Simulation summary

- CdMn₃Rh₈O₁₆ [P4̄m2, no. 115]: PBE+U formation energy from the elements -1.37 eV/atom
- CaMg₄La [F4̄3m, no. 216]: MACE-MPA-0 (machine-learned potential) (remark: without LO-TO splitting) top zone-centre optical mode 265 cm⁻¹
- Pt₂SSe₃, atomically thin sheet: DFT-HSE06 calculated direct band gap 2.217 eV
- FeOF [Pmn21], -2.4% biaxial strain in the (001) plane: PBEsol+U net magnetization 0.00 μB per atom
- Cd₅S₄Se [R3m, no. 160], +0.8% biaxial strain in the (10-10) plane: PBE+D3 electron band mass 0.10 m0
- PbSe, atomically thin sheet: DFT (LDA) calculated direct band gap 1.039 eV
- SnSiC2 [P3m1]: PW91 calculated direct band gap 2.296 eV
- ZrTa2 [I4/mmm], +3% uniaxial strain along [001], other dimensions held: DFT-PBEsol mean nearest-neighbour distance 2.867 Å, shortest Ta–neighbor distance in the first coordination shell 2.777 Å, maximum distance from Ta to its first-shell neighbors 3.366 Å
- Mg₂CdZnSe₄ [R3̄m, no. 166]: DFT-PBEsol incompressibility 70 GPa
- RuNiGa₂ [P4/mmm, no. 123]: DFT (LDA) total DOS at the Fermi energy 0.351 states/eV per atom, mean magnitude of the group velocity on the Fermi surface 5.490 10⁵ m/s
- IrCoGe₂ [P2₁, no. 4]: MACE-MPA-0 (machine-learned potential) formation energy from the elements -0.19 eV/atom
- GeBiSb₃Se₇ [P3m1, no. 156]: PW91 (remark: doubtful: the gap is so narrow that the bands may be crossed or inverted) calculated VBM–CBM gap 0.06 eV
- HgZnSe₂ [P6₃mc, no. 186]: PET-MAD-S 1.6 (machine-learned potential) mean atomic volume 26.1 Å³ per atom
- hexagonal MnNiGe, +3% uniaxial strain along [1-100]: RPBE mean atomic volume 13.3 Å³ per atom
- Zr₂CoNiSi₄ [Pm, no. 6], +1.5% biaxial strain in the (001) plane: DFT-PBEsol maximum distance from Ni to its first-shell neighbors 2.662 Å, out-of-plane strain normal to (001) -1.147 %
- stannite Cu₂CdSnSe₄: PET-OMAD-S (machine-learned potential) (remark: without LO-TO splitting) top zone-centre optical mode 222 cm⁻¹
- Mo₄Se₇S, atomically thin sheet, -1% biaxial strain in its plane: GFN1-xTB (tight binding) strain energy per atom 1.973 meV/atom, avg. in-plane σ2D (tension > 0) -0.992 N/m
- PrBiTe₂Cl₂ [P4mm, no. 99], +1% uniaxial strain along [110]: MACE-MPA-0+D3(BJ) (machine-learned potential) strain energy per atom 0.792 meV/atom, uniaxial stress (tension positive) 0.898 GPa
- PbSi₃C₂Ge₂ [Cmm2, no. 35]: DFT-r2SCAN formation energy from the elements 0.45 eV/atom
- ZrSiC₂ [R3m, no. 160]: rSCAN calculated VBM–CBM gap 1.27 eV
- MgSnZn2O4 [C2/m]: SCAN (remark: doubtful: it includes the strain energy of another functional's geometry) formation energy from the elements -1.65 eV/atom
- MnFeNi₄Pd₂ [P4̄m2, no. 115]: RPBE calculated VBM–CBM gap 0.00 eV
- Heusler Li₂NaSb: PBEsol0 calculated VBM–CBM gap 1.98 eV
- α-NaS [P6̄2m, no. 189], -1% uniaxial strain along [1-100]: DFT-PBE electron band mass 0.38 m0
- KInS₂ [R3̄m, no. 166]: DFT-PBE calculated VBM–CBM gap 1.83 eV
- Zn₂CrAs₂O₉ [P1, no. 1]: DFT-r2SCAN net magnetization 0.14 μB per atom
- ZnGeBr6, sheet: DFT (LDA) ionisation energy 6.91 eV
- Ag₃NiB₃O₇ [P1̄, no. 2]: PBE+U a 3.228 Å, b-axis lattice constant 9.626 Å, cell length c 11.10 Å
- K₃RbCr₂O₈ [P3̄m1, no. 164]: PBE+U (remark: doubtful) directional harmonic mean hole mass ⟨1/mh*⟩⁻¹ 4.739 m0
- WMo2 [Fmmm]: PET-OMat-S (machine-learned potential) mean atomic volume 15.9 Å³ per atom
- TiSnSe₄ [P2/m, no. 10]: DFT (LDA) (remark: doubtful: it includes the strain energy of another functional's geometry) formation energy from the elements -0.63 eV/atom
- YNbO₄ [P4̄m2, no. 115]: DFT-PBEsol (remark: without LO-TO splitting) top zone-centre optical mode 648 cm⁻¹ [experiment: YNbO4 (M fergusonite (monoclinic), C2/c): highest zone-centre phonon 832 cm⁻¹ (Raman-active modes only, Raman spectroscopy)]